First-principles data

We ran DFT-HSE06 on Y4Se3STe2 in C2 and found that its G_H is 23.05 GPa, its Young's modulus (Voigt–Reuss–Hill average) is 58.84 GPa, its excess enthalpy over a mechanical mixture of Immm Y2Se2Te and Immm Y2S2Te is 4.196 meV per atom, its Poisson's ratio (Hill) is 0.276, its longitudinal sound speed in the polycrystalline material is 4.018 km s⁻¹ and its S-wave velocity of the polycrystalline material is 2.235 km s⁻¹.

We ran rev-vdW-DF2 on a (101)-oriented Nb4Sn3 surface in I4/mmm (d_slab = 7.0 Å) and found that its density of states N(E) averaged over approximately E_F ± 0.2 eV is 0.718 states/eV per atom.

We ran GAM on a (110)-oriented Co2NiAg surface in P4mm (d_slab = 5.5 Å) and found that its total magnetic moment per atom is 1.07 μB per atom.

We ran r2SCAN+rVV10 on a (100)-oriented SrCoSi surface in P4/nmm (d_slab = 9.7 Å) and found that its vacuum work function is 3.18 eV.

When the (100) surface of MgZn4S4Se in Imm2 (5.8 Å film) is calculated with DFT-PBEsol, the ionization energy is 5.61 eV.

We ran BEEF-vdW on Ta6FeIr in Pm-3 and found that its average volume per atom is 16.9 Å3/atom.

We ran rVV10 on a neutral copper self-interstitial in CuN3C3H4Cl in P-1 (relative to the pure elements, supercell of 24 atoms) and found that its formation energy is 2.51 eV.

We ran HSEsol on the neutral niobium vacancy in Nb2PtPd9 in P4/mmm (simulation box of 24 atoms) (remark: doubtful) and found that its density of states N(E) averaged over approximately E_F ± 0.4 eV is 0.457 states/eV per atom.

We ran r2SCAN-L on KLaYMnO5 in Imm2 and found that its calculated E_gap is 0.00 eV.

We ran DFT-PBEsol on a (110)-oriented Sr3Cu2Ge3 surface in Cmcm (d_slab = 7.9 Å) and found that its density of states N(E) averaged over approximately E_F ± 0.2 eV is 0.810 states/eV per atom.

When Mg3Pd3In in R-3m is calculated with DFT (LDA), the density of states N(E) averaged over approximately E_F ± 0.4 eV is 0.348 states/eV per atom.

We ran PET-OMat-S (machine-learned potential) on Fe5PtPd3Ni in P4mm and found that its G_H is 79.86 GPa, its Young's modulus (Voigt–Reuss–Hill average) is 194.9 GPa, its C11 is 247.3 GPa, its C12 is 1.44 GPa, its C13 is 85.56 GPa and its C33 is 212.4 GPa.

When a (100)-oriented Ag2GeS3 surface in Imm2 (d_slab = 7.6 Å) is calculated with DFT-HSE06, the mean nearest-neighbour distance is 2.275 Å, the z_max − z_min of the slab's atomic positions is 6.482 Å and the closest atom–atom distance is 2.119 Å.

When CsPbBr3 (cesium lead tribromide) in Cmcm is calculated with DFT (LDA), the ΔH_f is -1.56 eV per atom.

We ran EV93 on Ni8In3AuZn4 in Immm and found that its density of states N(E) averaged over approximately E_F ± 0.4 eV is 0.471 states/eV per atom.

We ran DFT-HSE06 on Ce substituting for La in LaNbO4 in I41/a (10% Ce) and found that its M_tot per cell is 1 μ_B and its maximum local spin moment is 0.951 μ_B.

We ran DFT-r2SCAN on neutral tin on the zirconium site (13-fold site) in Zr2Ni3Sn2 in R3m (simulation box of 28 atoms) and found that its mean outward displacement of first-shell atoms from the defect site is -0.013 Å and its largest displacement magnitude among host-lattice atoms is 0.153 Å.

When Zn3Se2S in I-4m2 is calculated with evGW0@r2SCAN, the calculated E_gap is 3.03 eV.

When a (010) film of Y2ScRh3 (about 14 Å thick ({110} on the underlying cubic axes)) is calculated with BEEF-vdW, the vacuum work function is 3.58 eV.

We ran r2SCANh on BaSrBi4O8 in Cm (remark: doubtful: it includes the strain energy of another functional's geometry) and found that its excess enthalpy over a mechanical mixture of C2/m SrBi2O4 and C2/m BaBi2O4 is 3.680 meV per atom.

We ran rVV10 on a neutral zinc self-interstitial in ZnSbI in Cmcm (relative to the pure elements, supercell of 30 atoms) and found that its formation energy is 1.09 eV.

When a (100)-oriented Ta2WMo8 surface in C2/m (d_slab = 15.5 Å) is calculated with DFT-HSE06 (remark: doubtful: it includes the strain energy of another functional's geometry), the E_surf is 3.61 J/m2.

When the (110) surface of Y2RuCo in Fm-3m (11.8 Å film) is calculated with DFT-PBEsol, the calculated E_gap is 0.00 eV.

When Mn2CoO6 in C2/m is calculated with DFT-HSE06 (remark: not the ground state; doubtful: it includes the strain energy of another functional's geometry), the ΔH_f is -1.33 eV per atom.

We ran DFT-HSE06 on As substituting for P (site 5 of 5) in InGa2B2P5 in R3m (1 in 15) and found that its calculated largest energy gap near the Fermi level is 0.568 eV and its calculated energy separation between the highest filled and lowest empty states is 0.568 eV.

We ran DFT-r2SCAN on the (010) surface of Ni3AgSn2Bi in Cm (4.2 Å film) and found that its mean nearest-neighbour distance is 2.474 Å, its z_max − z_min of the slab's atomic positions is 3.264 Å and its closest atom–atom distance is 2.340 Å.

When a germanium dopant on an arsenic site in Ba2Au2SnAs in P-6m2 (1/4 substitution) is calculated with DFT (LDA), the density of states N(E) averaged over approximately E_F ± 0.4 eV is 0.552 states/eV per atom.

When Si substituting for Ga in Y2Cu4GaAl3 in P-4m2 (1 in 4) is calculated with DFT-PBEsol, the density of states N(E) averaged over approximately E_F ± 0.4 eV is 0.475 states/eV per atom.

When Ta8ScV15 in R-3m is calculated with DFT-PBEsol, the density of states N(E) averaged over approximately E_F ± 0.4 eV is 1.275 states/eV per atom.

We ran DFT-PBEsol on BaAgInP2 in C2/m and found that its softest optical mode frequency at q = 0 (negative if unstable) is 33.37 cm-1.

We ran SevenNet-0 (machine-learned potential) on Pt4Ni5 in I4/mmm and found that its bulk modulus B is 223 GPa.

When neutral lanthanum on the titanium site (site 2 of 3) in LiLa4Ti3O12 in P-1 (simulation box of 40 atoms) is calculated with r2SCAN-L, the density of states N(E) averaged over approximately E_F ± 0.4 eV is 0.164 states/eV per atom, the near-E_F spin polarization is 7.39 % and the maximum local spin moment is 0.054 μ_B.